Calculated properties

With HSE06, we obtain for an As vacancy near the interface of Al2O3 on an As-terminated In0.5Ga0.5As(001) surface (3.8 Å deep in In0.5Ga0.5As, measured from interface 1 (upper As-terminated (001) face of In0.5Ga0.5As against Al2O3), 2 Ga + 2 In neighbours) (remark: one site in one model; one charge is only metastable; the defect moves or rebonds away from this site; includes a wider rearrangement of the stack; not converged with the cell's size; this method missed its lab check) a transition level above valence band of In0.5Ga0.5As (-1/-3) of 0.55 eV, a transition level below conduction band of In0.5Ga0.5As (-1/-3) of -0.03 eV, a transition level above valence band of amorphous Al2O3 (-1/-3) of 4.61 eV and a transition level below conduction band of amorphous Al2O3 (-1/-3) of 0.83 eV.